rubidium cobalticyanide (space group P2₁/c), electron carriers by r2SCAN + spin-orbit coupling (remark: The electrons are so heavy that they may hop rather than move in bands, which the calculation assumes) → Seebeck coefficient at 600 K (doping 1e+18 per cm³) -796 μV/K, Seebeck coefficient at 600 K (doping 1e+19 per cm³) -598 μV/K, Seebeck coefficient at 600 K (doping 1e+20 per cm³) -399 μV/K, Seebeck coefficient at 600 K (doping 1e+21 per cm³) -195 μV/K